First-principles data

Y-Sn compound Y4Sn3 (space group No. 220), neutral v_Y, Y-rich environment, 28 atoms per supercell | DFT (PBEsol) | defect formation energy: 3.08 eV
YZr2Zn9 (space group R-3m) | rev-vdW-DF2 (remark: doubtful: it includes the strain energy of another functional's geometry) | formation energy: -0.31 eV/atom
CdS (space group R3m) | DFT (r2SCAN) | calculated widest gap in the density of states around EF: 1.584 eV | calculated HOMO-LUMO gap: 1.584 eV; vs experiment: CdS (hexagonal): band gap = 2.5 eV (direct, bulk)
strontium copper indium sulfide (SrCuInS3) (space group No. 11), (001) surface plane, 8.1 Å thick | DFT (PBEsol) | CBM depth below vacuum: 4.34 eV
La-Ir compound La3Ir (space group No. 62) | mBEEF (remark: doubtful: it includes the strain energy of another functional's geometry) | formation energy: -0.53 eV/atom
Ca-Mg-In compound CaMgIn (space group No. 129), (001) surface plane, 16.4 Å thick | WC | calculated electronic band gap: 0.00 eV
K-Au-Bi compound K5AuBi2 (space group No. 166), neutral v_K (next to 6 Bi and 8 K), calculated in a cell of 32 atoms | optPBE-vdW | maximum site-projected spin moment: 0.057 μB
Al2SbBi (space group I-42d) | hybrid DFT (HSE06) | atomic volume: 30.6 A^3/atom
Ta-Pt-Cu-Zn compound TaPtCuZn (space group No. 216) | BEEF-vdW | density of states N(E) averaged over approximately EF ± 0.4 eV: 0.397 states/eV per atom
bismuth selenide (Bi2Se3) (space group No. 167), (0001) surface plane, 9.7 Å thick | DFT (PBEsol) | CBM depth below vacuum: 3.92 eV
Ta-W-Co compound TaW3Co6 (space group No. 1) | DFT (r2SCAN) | atomic volume: 12.5 A^3/atom
Ta-Co-Cu-Al compound TaCoCuAl (space group No. 99), (110) surface plane, 8.0 Å thick | DFT (PBEsol) | calculated electronic band gap: 0.00 eV
americium(II) iodide (AmI2) (space group No. 14), Se_I (3-fold site), 1 of 16 replaced | DFT (r2SCAN) | calculated widest gap in the density of states around EF: 1.385 eV | calculated HOMO-LUMO gap: 0.000 eV
barium calcium platinum boride (Ba2CaPt7B2) (space group No. 12), neutral Ca_Pt (13-fold site), 36-atom simulation cell, with respect to the elemental phases | DFT (r2SCAN) | defect formation energy: 1.92 eV
Cd4Zn4Se7Te (space group No. 25), neutral v_Zn (site 1 of 4), calculated in a cell of 32 atoms | mBEEF | calculated widest gap in the density of states around EF: 1.558 eV | calculated HOMO-LUMO gap: 0.000 eV
Sc2BiO2 (space group I4/mmm), (101) surface, 10.5 Å film | hybrid DFT (HSE06) (remark: doubtful) | density of states N(E) averaged over approximately EF ± 0.2 eV: 0.080 states/eV per atom